Computed values

## amorphous In-Zn-O with In:Zn = 2:1, In atom (bonded to 5 O; 2.53 Å from the defect) at an O vacancy (charge +2; the missing O was bonded to 3 In; nearest metals In at 2.1 Å, In at 2.5 Å, In at 2.8 Å, Zn at 3.0 Å and Zn at 3.3 Å)
LAK on r2SCAN geometries results
remark: such values missed their lab check, which had only other elements; a learned potential made the glass; includes a lasting rearrangement of the glass
C_Q (e²qQ/h) of ¹¹⁵In: 159 MHz

## amorphous 3:2:1 indium-gallium-zinc oxide, In atom (bonded to 5 O; 3.85 Å from the defect) at interstitial H (charge -1; as H on metal; nearest metals Ga at 1.6 Å, Ga at 2.9 Å, In at 3.0 Å, Zn at 3.5 Å and Ga at 3.5 Å)
r2SCAN results
remark: such values missed their lab check, which had only other elements; a learned potential made the glass; usually not the lowest form at this charge
C_Q (e²qQ/h) of ¹¹⁵In: -260 MHz
quadrupolar asymmetry: 0.63

## amorphous In-Zn-O with In:Zn = 5:1, In atom (with a share of the trapped electrons; neighbours O at 2.13, 2.27, 2.31, 2.34 and 2.49 Å; nearest metal Zn at 2.78 Å; 1.79 Å from the defect) at an O vacancy with one H 2.3 Å away (charge -1; as H on metal; the missing O was bonded to 1 In and 2 Zn; the metals nearest to the vacant site are Zn at 1.5 Å, Zn at 1.6 Å, In at 1.8 Å, In at 3.0 Å and In at 3.7 Å)
r2SCAN results
remark: such values missed their lab check, which had only other elements; a learned potential made the glass; it may ionize in a larger cell; metals trap two of the electrons, and in HSE06 such forms are almost never as stable as charge +1
C_Q (e²qQ/h) of ¹¹⁵In: -308 MHz
quadrupolar asymmetry: 0.19

## amorphous In-Ga-O with In:Ga = 2:1, In atom (bonded to 5 O; 3.58 Å from the defect) at an O vacancy holding two H (charge +2; as one H on metal and a hydroxyl; the missing O was bonded to 4 In; nearest metals In at 2.1 Å, In at 2.2 Å, In at 2.5 Å, In at 2.6 Å and Ga at 3.6 Å)
LAK on r2SCAN geometries results
remark: such values missed their lab check, which had only other elements; a learned potential made the glass
C_Q (e²qQ/h) of ¹¹⁵In: 181 MHz